Formula	System	Method	Remark	Result
Zn2SnO4 (P4122) with 3.12% of the Zn atoms replaced by Mo (7.7×10²⁰ cm⁻³)	neutral dopant in a periodic supercell, site coordinated by 6 O, undoped r2SCAN lattice parameters, without SOC	TASK on r²SCAN geometries	not checked against measurements	ΔE_VBM (doped minus undoped, host cores aligned) -0.033 eV; Bloch spectral weight of the VB edge 90 %; Mo contribution to the valence band maximum 0.1 %; valence-band-edge spin splitting ΔE_v (minority − majority) 0.016 eV; CBM energy of the doped crystal relative to the pristine CBM, after alignment at the host cores -0.034 eV; fraction of spectral weight preserved at the conduction band edge 99 %
ZnO (P63mc) with Tl on 1.39% of the Zn sites (5.9×10²⁰ cm⁻³)	periodic array of neutral dopants, at the undoped r2SCAN lattice, no spin-orbit coupling	LAK on r²SCAN geometries	not checked against measurements; its carriers are neither clearly free nor bound	ΔE_VBM (doped minus undoped, host cores aligned) 0.000 eV; Bloch spectral weight of the VB edge 98 %; Tl contribution to the valence band maximum 0.1 %; valence-band-edge spin splitting ΔE_v (minority − majority) 0.009 eV
B-doped ZnO (P63mc, 1.39% of Zn sites substituted, 5.9×10²⁰ cm⁻³)	periodic dopants in charge state q = 0, undoped lattice parameters from r2SCAN, w/o SOC	r²SCAN	not checked against measurements	ΔE_VBM (doped minus undoped, host cores aligned) -0.030 eV; Bloch spectral weight of the VB edge 93 %; B contribution to the valence band maximum 0.0 %; CBM energy of the doped crystal relative to the pristine CBM, after alignment at the host cores -0.047 eV; fraction of spectral weight preserved at the conduction band edge 98 %; B character at the bottom of the conduction band 0.4 %
rutile GeO2 (P42/mnm) with Si on 4.17% of the Ge sites (1.5×10²¹ cm⁻³)	periodic array of neutral dopants, at the undoped r2SCAN lattice, no spin-orbit coupling	r²SCAN	not checked against measurements	ΔE_VBM (doped minus undoped, host cores aligned) 0.028 eV; Bloch spectral weight of the VB edge 99 %; Si contribution to the valence band maximum 0.0 %; CBM energy of the doped crystal relative to the pristine CBM, after alignment at the host cores 0.030 eV; fraction of spectral weight preserved at the conduction band edge 99 %; Si character at the bottom of the conduction band 1.1 %
MoS2 (2H polytype, P63/mmc) containing 3.7×10²⁰ Te atoms per cm³ on 1% of its S lattice sites	bulk layered material, ordered neutral dopants, lattice constants fixed at pristine r2SCAN+rVV10 values, SOC neglected	TASK on r²SCAN+rVV10 geometries	not checked against measurements	ΔE_VBM (doped minus undoped, host cores aligned) 0.004 eV; Bloch spectral weight of the VB edge 100 %; Te contribution to the valence band maximum 0.3 %; CBM energy of the doped crystal relative to the pristine CBM, after alignment at the host cores -0.015 eV; fraction of spectral weight preserved at the conduction band edge 98 %; Te character at the bottom of the conduction band 0.8 %
Ia-3 In2O3 with 4.8×10²⁰ Si atoms/cm³ occupying 1.56% of the In positions	uncharged dopants in a regular array, each next to 6 oxygen atoms, r2SCAN lattice as before doping, point symmetry -3 at the dopant, SOC ignored	r²SCAN	not checked against measurements; another form is close in energy, and other methods may prefer it	ΔE_VBM (doped minus undoped, host cores aligned) 0.007 eV; Bloch spectral weight of the VB edge 92 %; Si contribution to the valence band maximum 0.0 %; CBM energy of the doped crystal relative to the pristine CBM, after alignment at the host cores -0.039 eV; fraction of spectral weight preserved at the conduction band edge 99 %; Si character at the bottom of the conduction band 0.5 %
Y-doped InP (F-43m, 6.1×10²⁰ cm⁻³, 3.12% of In sites substituted)	periodic dopant array, charge state q = 0, cell fixed to the undoped r2SCAN+rVV10 lattice, no SOC	HSE06 on r²SCAN geometries	not checked against measurements	ΔE_VBM (doped minus undoped, host cores aligned) -0.062 eV; Bloch spectral weight of the VB edge 97 %; Y contribution to the valence band maximum 1.9 %; CBM energy of the doped crystal relative to the pristine CBM, after alignment at the host cores 0.055 eV; fraction of spectral weight preserved at the conduction band edge 95 %; Y character at the bottom of the conduction band 0.3 %
anatase TiO2 (I41/amd) with Sn on 1.56% of the Ti sites (4.6×10²⁰ cm⁻³)	periodic array of neutral dopants, at the undoped r2SCAN lattice, no spin-orbit coupling	LAK on r²SCAN geometries	not checked against measurements	ΔE_VBM (doped minus undoped, host cores aligned) -0.005 eV; Bloch spectral weight of the VB edge 100 %; Sn contribution to the valence band maximum 0.0 %; CBM energy of the doped crystal relative to the pristine CBM, after alignment at the host cores 0.023 eV; fraction of spectral weight preserved at the conduction band edge 97 %; Sn character at the bottom of the conduction band 0.0 %
Zn-doped SiGe (F-43m, 7.3×10²⁰ cm⁻³, 3.12% of Si sites substituted)	ordered alloy, periodically repeated neutral dopants, lattice constants fixed at the undoped r2SCAN values, no SOC	HSE06 on r²SCAN geometries	not checked against measurements	ΔE_VBM (doped minus undoped, host cores aligned) 0.314 eV; Bloch spectral weight of the VB edge 82 %; Zn contribution to the valence band maximum 5.8 %; CBM energy of the doped crystal relative to the pristine CBM, after alignment at the host cores 0.080 eV; fraction of spectral weight preserved at the conduction band edge 98 %; Zn character at the bottom of the conduction band 0.7 %
Zn2SnO4 (P4122) with Si on 25% of the Sn sites (3.1×10²¹ cm⁻³)	periodic array of neutral dopants, at the undoped r2SCAN lattice, no spin-orbit coupling	TASK on r²SCAN geometries	not checked against measurements	ΔE_VBM (doped minus undoped, host cores aligned) 0.082 eV; Bloch spectral weight of the VB edge 93 %; Si contribution to the valence band maximum 0.1 %; CBM energy of the doped crystal relative to the pristine CBM, after alignment at the host cores 0.133 eV; fraction of spectral weight preserved at the conduction band edge 99 %; Si character at the bottom of the conduction band 2.3 %
cubic In2O3 (Ia-3) doped with 1.9×10²¹ cm⁻³ P (6.25% of the In sites)	uncharged dopants in a regular array, each next to 6 oxygen atoms, r2SCAN lattice as before doping, point symmetry 2 at the dopant, SOC ignored	HSE06 on r²SCAN geometries	not checked against measurements; the host is distorted throughout the cell; its carriers just fill a band of the ordered array, and might be free in a random alloy	ΔE_VBM (doped minus undoped, host cores aligned) -0.208 eV; Bloch spectral weight of the VB edge 54 %; P contribution to the valence band maximum 0.1 %; CBM energy of the doped crystal relative to the pristine CBM, after alignment at the host cores -0.528 eV; fraction of spectral weight preserved at the conduction band edge 84 %; P character at the bottom of the conduction band 1.2 %
Zn2SnO4 (P4122) with 3.12% of the Zn atoms replaced by In (7.7×10²⁰ cm⁻³)	uncharged dopants in a regular array, each next to 6 oxygen atoms, r2SCAN lattice as before doping, point symmetry 2 at the dopant, SOC ignored	r²SCAN	not checked against measurements; another form is close in energy, and other methods may prefer it	ΔE_VBM (doped minus undoped, host cores aligned) -0.024 eV; Bloch spectral weight of the VB edge 95 %; In contribution to the valence band maximum 0.0 %; CBM energy of the doped crystal relative to the pristine CBM, after alignment at the host cores -0.069 eV; fraction of spectral weight preserved at the conduction band edge 100 %; In character at the bottom of the conduction band 2.2 %
InGaZnO4 in the R3m structure with 11.1% Te occupancy of the In positions (dopant density 1.4×10²¹ cm⁻³)	layered Ga/Zn ordering, periodically repeated neutral impurities of C_s symmetry, r2SCAN lattice of the pure host crystal, spin-orbit coupling not included	LAK on r²SCAN geometries	not checked against measurements; another form is close in energy, and other methods may prefer it	ΔE_VBM (doped minus undoped, host cores aligned) 0.034 eV; Bloch spectral weight of the VB edge 99 %; Te contribution to the valence band maximum 0.0 %; CBM energy of the doped crystal relative to the pristine CBM, after alignment at the host cores 0.334 eV; fraction of spectral weight preserved at the conduction band edge 71 %; Te character at the bottom of the conduction band 8.3 %
P-4m2 GaAlAs2 with 6.8×10²⁰ O atoms/cm³ occupying 3.12% of the As positions	long-range-ordered alloy, q = 0 dopant with periodic images, r2SCAN lattice of the undoped host, site point group m, no SOC	r²SCAN	not checked against measurements; another form is close in energy, and other methods may prefer it	ΔE_VBM (doped minus undoped, host cores aligned) -0.077 eV; Bloch spectral weight of the VB edge 89 %; O contribution to the valence band maximum 1.0 %; valence-band-edge spin splitting ΔE_v (minority − majority) 0.014 eV
MgZnO2 (Pmc21) with Sn on 12.5% of the Mg sites (2.6×10²¹ cm⁻³)	ordered alloy, periodic array of neutral dopants, at the undoped r2SCAN lattice, no spin-orbit coupling	LAK on r²SCAN geometries	not checked against measurements; the host is distorted throughout the cell	ΔE_VBM (doped minus undoped, host cores aligned) -0.067 eV; Bloch spectral weight of the VB edge 81 %; Sn contribution to the valence band maximum 0.1 %
P63mc GaN containing 1.2×10²¹ cm⁻³ of Ti_Ga substitutional defects (2.78% of Ga sites)	supercell with periodic neutral dopants, lattice constants from r2SCAN for the undoped host, m site, no spin-orbit	HSE06 on r²SCAN geometries	not checked against measurements; another form is close in energy, and other methods may prefer it	ΔE_VBM (doped minus undoped, host cores aligned) -0.062 eV; Bloch spectral weight of the VB edge 95 %; Ti contribution to the valence band maximum 0.7 %; valence-band-edge spin splitting ΔE_v (minority − majority) 0.004 eV; CBM energy of the doped crystal relative to the pristine CBM, after alignment at the host cores 0.053 eV; fraction of spectral weight preserved at the conduction band edge 98 %
Pmc21 MgZnO2 doped with 1.3×10^21 cm^-3 Al on Zn sites (6.25% substitution)	ordered alloy, periodically repeated neutral dopants, lattice constants fixed at the undoped r2SCAN values, no SOC	r²SCAN	not checked against measurements	ΔE_VBM (doped minus undoped, host cores aligned) -0.035 eV; Bloch spectral weight of the VB edge 88 %; Al contribution to the valence band maximum 0.0 %; CBM energy of the doped crystal relative to the pristine CBM, after alignment at the host cores -0.055 eV; fraction of spectral weight preserved at the conduction band edge 100 %; Al character at the bottom of the conduction band 1.1 %
O-doped SiGe (F-43m, 7.3×10²⁰ cm⁻³, 3.12% of Si sites substituted)	chemically ordered alloy, ordered neutral dopants, lattice constants fixed at pristine r2SCAN values, dopant site symmetry 3m, SOC neglected	r²SCAN	not checked against measurements; another form is close in energy, and other methods may prefer it	ΔE_VBM (doped minus undoped, host cores aligned) -0.121 eV; Bloch spectral weight of the VB edge 81 %; O contribution to the valence band maximum 1.9 %; CBM energy of the doped crystal relative to the pristine CBM, after alignment at the host cores 0.103 eV; fraction of spectral weight preserved at the conduction band edge 80 %; O character at the bottom of the conduction band 1.1 %
Sn-doped GaP (F-43m, 7.7×10²⁰ cm⁻³, 3.12% of Ga sites substituted)	periodic dopants in charge state q = 0, undoped lattice parameters from r2SCAN, w/o SOC	r²SCAN	not checked against measurements	ΔE_VBM (doped minus undoped, host cores aligned) -0.038 eV; Bloch spectral weight of the VB edge 100 %; Sn contribution to the valence band maximum 0.7 %; CBM energy of the doped crystal relative to the pristine CBM, after alignment at the host cores -0.078 eV; fraction of spectral weight preserved at the conduction band edge 96 %; Sn character at the bottom of the conduction band 6.6 %
Be-doped AlSb (F-43m, 2.7×10²⁰ cm⁻³, 1.56% of Al sites substituted)	periodic dopant array, charge state q = 0, cell fixed to the undoped r2SCAN+rVV10 lattice, no SOC	LAK on r²SCAN geometries	not checked against measurements	ΔE_VBM (doped minus undoped, host cores aligned) 0.045 eV; Bloch spectral weight of the VB edge 98 %; Be contribution to the valence band maximum 0.5 %; CBM energy of the doped crystal relative to the pristine CBM, after alignment at the host cores 0.027 eV; fraction of spectral weight preserved at the conduction band edge 100 %; Be character at the bottom of the conduction band 0.2 %
P-4m2 Si3Ge with 3.8×10²⁰ Te atoms/cm³ occupying 1.04% of the Si positions	ordered alloy host, neutral periodic dopants, site surrounded by 2 Si and 2 Ge, undoped r2SCAN lattice kept, Wyckoff site symmetry mm2, no SOC	HSE06 on r²SCAN geometries	not checked against measurements; another form is close in energy, and other methods may prefer it; its carriers are neither clearly free nor bound	ΔE_VBM (doped minus undoped, host cores aligned) -0.040 eV; Bloch spectral weight of the VB edge 98 %; Te contribution to the valence band maximum 1.1 %; CBM energy of the doped crystal relative to the pristine CBM, after alignment at the host cores -0.071 eV; fraction of spectral weight preserved at the conduction band edge 98 %; Te character at the bottom of the conduction band 2.5 %
oxygen-doped 4H-SiC (P6_3mc) with [O_Si] = 7.6×10²⁰ cm⁻³ (1.56% of that sublattice)	dopants neutral and periodically repeated, site with 4 C nearest neighbours (hexagonal), cell held at the undoped r2SCAN lattice, Wyckoff site symmetry m, SOC off	r²SCAN	not checked against measurements; another form is close in energy, and other methods may prefer it	ΔE_VBM (doped minus undoped, host cores aligned) 0.041 eV; Bloch spectral weight of the VB edge 86 %; O contribution to the valence band maximum 4.7 %; valence-band-edge spin splitting ΔE_v (minority − majority) 0.030 eV; CBM energy of the doped crystal relative to the pristine CBM, after alignment at the host cores 0.042 eV; fraction of spectral weight preserved at the conduction band edge 79 %
Si-doped GaP (F-43m, 6.25% of Ga sites substituted, 1.5×10²¹ cm⁻³)	periodic dopants in charge state q = 0, undoped lattice parameters from r2SCAN, w/o SOC	TASK on r²SCAN geometries	not checked against measurements	ΔE_VBM (doped minus undoped, host cores aligned) -0.121 eV; Bloch spectral weight of the VB edge 97 %; Si contribution to the valence band maximum 0.7 %; CBM energy of the doped crystal relative to the pristine CBM, after alignment at the host cores -0.205 eV; fraction of spectral weight preserved at the conduction band edge 96 %; Si character at the bottom of the conduction band 5.4 %
MoSe2 (2H polytype, P63/mmc) containing 6.7×10²⁰ Te atoms per cm³ on 2.08% of its Se lattice sites	bulk layered material, ordered neutral dopants, lattice constants fixed at pristine r2SCAN+rVV10 values, SOC neglected	r²SCAN on r²SCAN+rVV10 geometries	not checked against measurements	ΔE_VBM (doped minus undoped, host cores aligned) 0.003 eV; Bloch spectral weight of the VB edge 100 %; Te contribution to the valence band maximum 0.6 %; CBM energy of the doped crystal relative to the pristine CBM, after alignment at the host cores -0.015 eV; fraction of spectral weight preserved at the conduction band edge 96 %; Te character at the bottom of the conduction band 1.1 %
cubic SrTiO3 (Pm-3m) with Sn on 12.5% of the Ti sites (2.1×10²¹ cm⁻³)	periodic array of neutral dopants, at the undoped r2SCAN lattice, no spin-orbit coupling	LAK on r²SCAN geometries	not checked against measurements; forms that distort the whole host were lower	ΔE_VBM (doped minus undoped, host cores aligned) -0.054 eV; Bloch spectral weight of the VB edge 100 %; Sn contribution to the valence band maximum 0.0 %; CBM energy of the doped crystal relative to the pristine CBM, after alignment at the host cores 0.064 eV; fraction of spectral weight preserved at the conduction band edge 61 %; Sn character at the bottom of the conduction band 0.0 %
MoS2 (2H polytype, P63/mmc) containing 5.8×10²⁰ As atoms per cm³ on 1.56% of its S lattice sites	bulk layered material, ordered neutral dopants, lattice constants fixed at pristine r2SCAN+rVV10 values, SOC neglected	LAK on r²SCAN+rVV10 geometries	not checked against measurements	ΔE_VBM (doped minus undoped, host cores aligned) 0.061 eV; Bloch spectral weight of the VB edge 97 %; As contribution to the valence band maximum 1.5 %; CBM energy of the doped crystal relative to the pristine CBM, after alignment at the host cores 0.015 eV; fraction of spectral weight preserved at the conduction band edge 98 %; As character at the bottom of the conduction band 0.2 %
P-4m2 Si3Ge with 3.8×10²⁰ N atoms/cm³ occupying 1.04% of the Si positions	ordered-alloy host, neutral dopant superlattice, 4 Si nearest neighbors, lattice fixed at the undoped r2SCAN value, C_s site, without SOC	LAK on r²SCAN geometries	not checked against measurements; another form is close in energy, and other methods may prefer it	ΔE_VBM (doped minus undoped, host cores aligned) -0.008 eV; Bloch spectral weight of the VB edge 94 %; N contribution to the valence band maximum 1.0 %; valence-band-edge spin splitting ΔE_v (minority − majority) -0.010 eV; CBM energy of the doped crystal relative to the pristine CBM, after alignment at the host cores 0.003 eV; fraction of spectral weight preserved at the conduction band edge 97 %
cubic SrTiO3 (Pm-3m) with Nb on 6.25% of the Ti sites (1.0×10²¹ cm⁻³)	periodic array of neutral dopants, at the undoped r2SCAN lattice, no spin-orbit coupling	LAK on r²SCAN geometries	not checked against measurements; forms that distort the whole host were lower	ΔE_VBM (doped minus undoped, host cores aligned) -0.071 eV; Bloch spectral weight of the VB edge 99 %; Nb contribution to the valence band maximum 0.0 %; CBM energy of the doped crystal relative to the pristine CBM, after alignment at the host cores 0.020 eV; fraction of spectral weight preserved at the conduction band edge 98 %; Nb character at the bottom of the conduction band 6.6 %
Ta-doped cubic SrTiO3 (Pm-3m) with 6.25% of the Ti sites substituted (1.0×10²¹ cm⁻³)	periodic dopants in charge state q = 0, undoped lattice parameters from r2SCAN, w/o SOC	TASK on r²SCAN geometries	not checked against measurements; forms that distort the whole host were lower	ΔE_VBM (doped minus undoped, host cores aligned) -0.081 eV; Bloch spectral weight of the VB edge 99 %; Ta contribution to the valence band maximum 0.0 %; CBM energy of the doped crystal relative to the pristine CBM, after alignment at the host cores 0.067 eV; fraction of spectral weight preserved at the conduction band edge 99 %; Ta character at the bottom of the conduction band 3.0 %
V-doped β-Ga2O3 (C2/m, 1.67% of Ga sites substituted, 6.3×10²⁰ cm⁻³)	neutral dopant in a periodic supercell, site coordinated by 6 O, undoped r2SCAN lattice parameters, without SOC	r²SCAN	not checked against measurements	ΔE_VBM (doped minus undoped, host cores aligned) -0.006 eV; Bloch spectral weight of the VB edge 100 %; V contribution to the valence band maximum 0.1 %; valence-band-edge spin splitting ΔE_v (minority − majority) 0.001 eV; CBM energy of the doped crystal relative to the pristine CBM, after alignment at the host cores 0.045 eV; fraction of spectral weight preserved at the conduction band edge 99 %
cubic In2O3 (Ia-3) doped with 1.9×10²¹ cm⁻³ Ce (6.25% of the In sites)	uncharged dopants in a regular array, each next to 6 oxygen atoms, r2SCAN lattice as before doping, point symmetry 2 at the dopant, SOC ignored	LAK on r²SCAN geometries	not checked against measurements; another form is close in energy, and other methods may prefer it; dopant states pin the Fermi level, so the carrier count is an estimate	ΔE_VBM (doped minus undoped, host cores aligned) -0.072 eV; Bloch spectral weight of the VB edge 93 %; Ce contribution to the valence band maximum 1.6 %; valence-band-edge spin splitting ΔE_v (minority − majority) 0.000 eV; CBM energy of the doped crystal relative to the pristine CBM, after alignment at the host cores 0.221 eV; fraction of spectral weight preserved at the conduction band edge 90 %
C-doped AlP (F-43m, 3.8×10²⁰ cm⁻³, 1.56% of Al sites substituted)	periodic dopants in charge state q = 0, undoped lattice parameters from r2SCAN, w/o SOC	r²SCAN	not checked against measurements	ΔE_VBM (doped minus undoped, host cores aligned) 0.017 eV; Bloch spectral weight of the VB edge 98 %; C contribution to the valence band maximum 0.2 %; valence-band-edge spin splitting ΔE_v (minority − majority) 0.006 eV; CBM energy of the doped crystal relative to the pristine CBM, after alignment at the host cores -0.001 eV; fraction of spectral weight preserved at the conduction band edge 96 %